r2SCAN+rVV10 run on Nb3Te (Pm-3n) finished: enthalpy of formation = -0.3 eV per atom